At the PBE level, a sheet of ordered W0.5Mo0.5S2 (-0.5% in-plane biaxial strain) shows an E(ε) − E(0) of 0.976 meV/atom and an average in-plane stress σ_2D (+ tensile, − compressive) of -0.879 N/m.